{"formula": "near-interfacial V_O defect with one H atom added, a-La2O3 on a-SiO2", "case": "0.5 Å into the a-La2O3 from interface 1", "xc": "HSE06", "remark": "one site in one model; shallow levels aren't counted; the passivant doesn't stay bonded at the defect; a nearby site is lower; a lower state of another sort isn't counted; includes a wider rearrangement of the stack", "energetically favored charge state with the Fermi level at the top of the valence band of amorphous La2O3 [e]": 3, "stable charge state at the CBM of amorphous La2O3 [e]": -1}